crystal	space group	case	theory	remark	isotropic ³⁵Cl hyperfine coupling a [MHz]	axial ³⁵Cl hyperfine coupling b (A∥ = a + 2b) [MHz]
α-Al2O3	R-3c	Cl on O's site next to interstitial H, charge +1, spin 1/2, about C1 symmetry, nucleus: Cl with 4 Al at 2.14 to 2.26 Å, part of the defect, 3.64 Å from the atom with the most spin	PBEsol on HSE06 geometries	this charge is never the stable one; the isotropic part lacks core polarization; in a test radical the isotropic part was over 25% off the all-electron value	-0.32	0.09
4H-silicon carbide	-	chlorine incorporated on the carbon sublattice, 4H polytype, charge 0, spin 1/2, on the hexagonal site of C, about Cs symmetry, nucleus: Cl with 3 Si at 2.20 to 2.51 Å, part of the defect, 2.51 Å from the atom with the most spin	PBEsol on HSE06 geometries	the isotropic part lacks core polarization; in a test radical the isotropic part was over 25% off the all-electron value	41.6	2.07
gallium arsenide	-	chlorine incorporated on the arsenic sublattice, charge +1, spin 1/2, about C3v symmetry, nucleus: Cl with 3 Ga at 2.58 to 2.60 Å, part of the defect, 3.04 Å from the atom with the most spin	PBEsol on HSE06 geometries	this charge is never the stable one; the isotropic part lacks core polarization; in a test radical the isotropic part was over 25% off the all-electron value	135	4.80
m-zirconia	-	chlorine incorporated on the oxygen sublattice, charge +2, spin 1/2, on the O site with 3 Zr at a mean 2.09 Å, about C1 symmetry, nucleus: Cl with 2 O at 2.40 to 2.60 Å and 4 Zr at 2.45 to 2.95 Å, part of the defect, 2.4 Å from the atom with the most spin	r2SCAN on HSE06 geometries	this charge is never the stable one; the isotropic part lacks core polarization; in a test radical the isotropic part was over 25% off the all-electron value	48.2	33.2
silicon	-	chlorine on a lattice site, charge +2, spin 1/2, about C2v symmetry, nucleus: Cl with 2 Si at 2.39 to 2.47 Å, part of the defect, 2.97 Å from the atom with the most spin	PBEsol on HSE06 geometries	another electronic state than HSE06's; the isotropic part lacks core polarization; in a test radical the isotropic part was over 25% off the all-electron value	73.2	-0.42
diamond (carbon)	-	chlorine on a lattice site, charge 0, spin 3/2, about C2v symmetry, nucleus: Cl with 4 C at 1.72 to 2.05 Å, part of the defect, 2.05 Å from the atom with the most spin	DD-PBE0 on HSE06 geometries	the ground state is unsure; the isotropic part lacks core polarization	360	-15.8